Simulation summary

(010) LaI2Br surface in Cmc2_1 by r2SCAN+rVV10 -> surface energy 0.11 J/m²
(110) Sn3AuBa surface in I4mm by DFT-r2SCAN -> surface energy 0.57 J/m²
(021) MoLaO4 surface in P2_1/c by DFT-r2SCAN (remark: may be polar) -> surface energy 0.80 J/m²
(041) CuHf2Ge4 surface in Cmcm by DFT (LDA) -> surface energy 1.70 J/m²
(010) NbCaO3 surface in Pnma by DFT-r2SCAN -> surface energy 1.34 J/m²
(100) TiZr4SiSb2 surface in I4/mcm by DFT-r2SCAN -> surface energy 1.49 J/m²
Fe2Co3Ge in P-3m1, (0001) surface by DFT-r2SCAN -> surface energy 2.17 J/m²
(001) PbOsSc2 surface in P4/mmm by r2SCAN+rVV10 -> surface energy 1.12 J/m²
ZrMo7 in P4/mmm, (113) surface by DFT-r2SCAN -> surface energy 2.95 J/m²
(100) strontium bismuth titanate surface in Cmcm by DFT-r2SCAN (remark: perhaps lowered by a distortion) -> surface energy 0.96 J/m²
(201) Sc3Se2S2 surface in C2/m by r2SCAN+rVV10 -> surface energy 0.67 J/m²
(010) Pb3La7O2 surface in Cmmm by r2SCAN+rVV10 -> surface energy 0.64 J/m²